perovskite CaTiO3 with 2 K for Ca and 2 Ta for Ti in 8 formula units (one quasi-random cell, stress-free, space group Cc) was studied in DFT (PBEsol) (remark: not checked against measurements), where its ω_min of the optical phonons at Γ (40-atom cell, nonanalytic term excluded) equals 79 cm-1 and its frequency of the hardest optical Γ mode in the 40-atom cell with no LO-TO correction equals 871 cm-1.

a perovskite cell of 8 BaTiO3 units with co-substitution of 1 Ba by La and 1 Ti by Ga (space group R3m, single quasi-random configuration, relaxed stress-free cell) was studied in DFT (PBEsol) (remark: not checked against measurements), where its ω_min of the optical phonons at Γ (40-atom cell, nonanalytic term excluded) equals 75 cm-1 and its frequency of the hardest optical Γ mode in the 40-atom cell with no LO-TO correction equals 775 cm-1.

a perovskite cell of 8 BaTiO3 units with co-substitution of 2 Ba by Sr and 2 Ti by Zr (single stress-free SQS cell, Cm) was studied in DFT (PBEsol) (remark: not checked against measurements), where its ω_min of the optical phonons at Γ (40-atom cell, nonanalytic term excluded) equals 44 cm-1 and its frequency of the hardest optical Γ mode in the 40-atom cell with no LO-TO correction equals 828 cm-1.

Within DFT (PBEsol), perovskite BaZrO3 with 1 Ba substituting for Zr and 1 O vacancy per 8 formula units (most stable arrangement identified, P1 cell fully relaxed at 0 GPa) (remark: not checked against measurements) is found to have an ω_min of the optical phonons at Γ (39-atom cell, nonanalytic term excluded) of 49 cm-1 and a frequency of the hardest optical Γ mode in the 39-atom cell with no LO-TO correction of 764 cm-1.

Within DFT (PBEsol), a perovskite cell of 8 CaTiO3 units with co-substitution of 1 Ti by In and 1 O by F (most stable arrangement identified, P1 cell fully relaxed at 0 GPa) (remark: not checked against measurements) is found to have an ω_min of the optical phonons at Γ (40-atom cell, nonanalytic term excluded) of 80 cm-1 and a frequency of the hardest optical Γ mode in the 40-atom cell with no LO-TO correction of 805 cm-1.

perovskite-type CaTiO3 co-doped on the Ti sublattice with 1 Sc and 1 Ta per 8 formula units (most stable arrangement identified, P1 cell fully relaxed at 0 GPa) was studied in DFT (PBEsol) (remark: not checked against measurements), where its ω_min of the optical phonons at Γ (40-atom cell, nonanalytic term excluded) equals 81 cm-1.

Within DFT (PBEsol), perovskite SrZrO3 with 1 Bi for Sr and 1 K for Sr in 8 formula units (lowest arrangement found, stress-free, space group P1) (remark: not checked against measurements; functionals give different space groups) is found to have an ω_min of the optical phonons at Γ (40-atom cell, nonanalytic term excluded) of 37 cm-1 and a frequency of the hardest optical Γ mode in the 40-atom cell with no LO-TO correction of 778 cm-1.